## interstitial O near the interface of SiO2 on the polar faces of Al0.25Ga0.75N, 5.1 Å into the Al0.25Ga0.75N from interface 2, the N face, (000-1), of Al0.25Ga0.75N against SiO2, bonded to 2 Al + 2 Ga at charge +2, bonded to 3 Al at charge -2
HSE06 results
remark: one site in one model; this method missed its lab check
isotropic N-14 hyperfine coupling constant of the atom with the largest spin density, charge state -1: 31.6 MHz

## a Ga vacancy with added H near the interface of Si3N4 on the polar faces of Al0.25Ga0.75N, 3.2 Å into the Al0.25Ga0.75N from interface 1, the metal face, (0001), of Al0.25Ga0.75N against Si3N4
HSE06 results
remark: one site in one model; this method missed its lab check
isotropic N-14 hyperfine coupling constant of the atom with the largest spin density, charge state 0: 16.7 MHz

## N on O's site with added F near the interface of amorphous HfO2 on amorphous In2O3, 5.5 Å into the amorphous In2O3 from interface 1
HSE06 results
remark: one site in one model; this method missed its lab check
isotropic N-14 hyperfine coupling constant of the atom with the largest spin density, charge state +3: 50.0 MHz